Calculated properties

[r2SCAN+rVV10] 2H-WTe2, atomically thin sheet, layer count 3: EA = 3.74 eV
[PBE+D3(BJ)] fluorite-type AuGa2, (111) slab, t_film = 14.3 Å (remark: doubtful: it includes the strain energy of another functional's geometry): γ_surf = 0.98 J/m^2
[GGA-PBEsol] monoclinic NiPtAg6Cu8 [Pm, no. 6]: mean interatomic distance between platinum and its 12 nearest neighbouring atoms = 2.691 Å, mean interatomic distance between nickel and its 12 nearest neighbouring atoms = 2.673 Å
[GGA-PBE] HgZnO2 [P3m1], neutral O vacancy (4-fold site), 36-atom cell: average displacement of first-nearest-neighbor atoms away from the defect site = 0.047 Å, displacement d_max of the most displaced host atom = 0.596 Å